First-principles data

[harmonic transition-state theory on r2SCAN+rVV10//rev-vdW-DF2] the reaction Al(N(CH3)2)(EtCp)* → Al(EtCp)* + N(CH3)2* on Al/Ni-terminated NiAl(110) (remark: the same calculation in rev-vdW-DF2 missed its lab check on barriers): log₁₀ of the forward rate constant kf (s⁻¹) at 200 °C = 5.1, log₁₀ of the forward rate constant kf (s⁻¹) at 300 °C = 6.4, log₁₀ of the forward rate constant kf (s⁻¹) at 400 °C = 7.4, base-10 logarithm of the per-site reverse rate constant in s⁻¹ at 300 °C and unit coverages = 9.2
[r2SCAN+rVV10] tetragonal (P42/nmc) ZrO2 with uncompensated O vacancies on 3.12% of the O sites, clamped to the polar phase's (001) plane at +2% biaxial strain, in its own lowest orientation, Zr32O62 cell (remark: the atoms moved further after the cell was relaxed, which leaves some stress): cell volume divided by the number of cation sites = 34.86 Å3, mean of the two in-plane normal stresses (positive in tension) = 7.9 GPa
[r2SCAN] a-InGaZnO4 (cooling rate 270 K/ps), O atom (bonded to 2 In and 2 Zn at 1.96 to 2.24 Å), defect-free, quenched sample 4 (remark: such values missed their lab check; a learned potential made the glass): ¹⁷O C_Q = 2.22 MHz, EFG asymmetry parameter η = 0.31
[r2SCAN on r2SCAN+rVV10 geometries] 4H-SiC(000-1) surface with each topmost C atom capped by one H atom, surface C atom (bonded to 3 Si, and to O of the adsorbate; level with the adsorbate-free surface's top heavy atom) beside reacted atomic O (turned into OH (with H from the slab, on C)), coverage 1.02 per nm² (remark: other products may be lower): ground-state QTAIM charge of C = -1.56 e, final-state Bader charge of C, including the core-hole charge = -1.48 e
[optB86b-vdW on rev-vdW-DF2 geometries] single He atom interacting with a perfect free-standing monolayer of 1H-TaS2 (remark: r2SCAN+rVV10 missed its lab check on the few such cases measured; partly strain, at rev-vdW-DF2's lattice constant): energy of the penetration transition state with respect to the free gas = 3.22 eV, permeation barrier from the physisorbed state = 3.25 eV, overall permeation barrier measured from the well inside the opening = 0.81 eV
[HSE06 (relaxed in HSE06) + transition-state theory with r2SCAN prefactors] single H substituting for one O in amorphous In–Ga oxide of composition In:Ga = 3:1, mean over sites (remark: a learned potential made the glass; not checked against measurements; in r2SCAN it would probably ionise first at some sites): log10 of the hop rate (s⁻¹) for the lowest-barrier H jump between metal atoms, charge state +1, 100 °C = -8.6, log10 of the hop rate (s⁻¹) for the lowest-barrier H jump between metal atoms, charge state +1, 250 °C = -2.4, log10 of the hop rate (s⁻¹) for the lowest-barrier H jump between metal atoms, charge state +1, 400 °C = 1.1
[optB88-vdW//r2SCAN+rVV10] a-Si3N4 with 4.3 NH2/nm² and 4.3 NH/nm², MoO2Cl2 adsorbed on a full inhibitor layer of methanesulfonic acid (bound by MeSO3H + NH2* → CH3SO3* + NH3; 3.4 per nm²), less one molecule per cell,, 1.16 nm² cell (remark: not checked against measurements; one patch of a glass that a learned potential made; the slab has a lower form): energy change on adsorption of the intact molecule (negative if bound) = -1.11 eV
[HSE06 on r2SCAN geometries] amorphous 3:2:1 indium-gallium-zinc oxide, O atom (bonded to 2 In and 1 Ga; to 3 In and 1 Ga without the defect; 3.12 Å from the defect) at an O vacancy (charge 0; the missing O was bonded to 3 In and 1 Ga; nearest metals In at 1.4 Å, Ga at 2.1 Å, In at 2.3 Å, In at 2.6 Å and Zn at 3.3 Å) (remark: such values missed their lab check; a learned potential made the glass; it may ionize in a larger cell): ¹⁷O C_Q = 3.38 MHz
[r2SCAN+rVV10//rev-vdW-DF2] Ti(N(CH3)2)2(HCl)N adsorbed on N/Ti-terminated TiN(100) (remark: the same calculation in rev-vdW-DF2 missed its lab check; some starts fell apart, so it may be short-lived): formation energy referenced to solid Ti and gas-phase CH4, NH3, HCl and H2 = 3.07 eV
[rev-vdW-DF2] adsorbed layer of Cl atoms on Al/Co-terminated CoAl(110), 0.91 nm² cell (remark: not checked against measurements): E_f per adsorbate at 1.1 nm⁻² (average, referenced to Cl2(g)) = -2.40 eV, E_f per adsorbate at 3.3 nm⁻² (average, referenced to Cl2(g)) = -2.44 eV, E_f per adsorbate at 4.4 nm⁻² (average, referenced to Cl2(g)) = -2.47 eV, E_f per adsorbate at 6.6 nm⁻² (average, referenced to Cl2(g)) = -2.24 eV, E_f per adsorbate at 7.7 nm⁻² (average, referenced to Cl2(g)) = -2.13 eV, E_f per adsorbate at 8.8 nm⁻² (average, referenced to Cl2(g)) = -2.09 eV
[LAK + Boltzmann transport with a constant mean free path] orthorhombic CaZn2 (Imma, no. 74), r2SCAN structure, axes a < b < c (remark: the same calculation in r2SCAN missed its lab check; the mean Hall coefficient's sign depends on the scattering that is assumed): weak-field ordinary Hall coefficient at 295 K with the magnetic field along the a axis = -1.77 ×10⁻¹⁰ m³/C, weak-field ordinary Hall coefficient at 295 K with the magnetic field along the b axis = -1.35 ×10⁻¹⁰ m³/C, ordinary weak-field Hall coefficient at 295 K with the field along the c axis (negative for electron-like carriers) = 2.17 ×10⁻¹⁰ m³/C, ordinary Hall coefficient R0 in the weak-field limit at 295 K, averaged over directions (negative for electron-like carriers) = -0.316 ×10⁻¹⁰ m³/C
[r2SCAN+rVV10] tetragonal (P42/nmc) HfO2 with Sm on 6.25% of the cation sites and compensating vacancies on 1.56% of the O sites, stress-free, one quasi-random Hf30Sm2O63 cell (remark: the tetragonal cell is distorted, and is tetragonal only on average): density = 10.372 g cm⁻³, effective frequency of the polar phonons = 225 cm^-1